Calculated properties

rock-salt ClK (space group Fm$\bar{3}$m); revPBE (remark: of the electrons alone, at long wavelengths); index of refraction: 1.47; birefringence Δn: 0.000; vs expt.: refractive index = 1.49 (at 1064 nm)
Ga$_{2}$GeNa$_{2}$S$_{6}$ (space group Fdd2), on the r2SCAN structure; DD-RSH-CAM with spin-orbit coupling; computed band gap: 4.84 eV; vs expt.: band gap = 3.1 eV (orthorhombic)
cubic double perovskite Ba$_{2}$O$_{6}$WZn, on the r2SCAN structure; HISS; computed band gap: 5.21 eV
Ba4Ge3S9Cl2 (space group P63); PBE0; enthalpy of formation: -1.55 eV atom⁻¹